gas-phase dissociation H2 → H + H, parent molecule: hydrogen by CCSD(T)//ωB97X-D3(BJ) (remark: not checked against measurements) => bond dissociation energy at 0 K 4.43 eV
gas-phase dissociation ZnEtBr → ZnEt + Br by B2GP-PLYP-D3(BJ)//ωB97X-D3(BJ) (remark: not checked against measurements) => bond dissociation energy at 0 K 4.04 eV
the gas-phase dissociation PCl2(NEtMe) → PCl2 + NEtMe by CCSD(T)//ωB97X-D3(BJ) (remark: not checked against measurements) => bond dissociation energy at 0 K 3.15 eV
the gas-phase dissociation RuH2(PF3)2 → RuH(PF3)2 + H by PBE0-D3(BJ)//ωB97X-D3(BJ) (remark: not checked against measurements) => bond dissociation energy at 0 K 2.86 eV